Crystal & Case & Theory & Remark & Surface-normal component of the infrared intensity per cell [km/mol] \\
\hline
(101)-oriented alpha-cristobalite SiO$_2$ with 4.9 Q3 Si-OH surface sites per nm² & band of the C-H stretch of CH bonded to two C and Hf (10 modes per cell) at the reacting site after the step O-H* + HfCp2Me2 → O-Hf(C5H5)2Me* + CH4, supercell cross-section 1.6 nm² & PBEsol & not checked against measurements; the product may have lower forms & 6.7 \\